Simulation summary

At the r2SCAN level, NaYb4O4F (I4/m, tetragonal) shows a volume of 13.8 A^3/atom.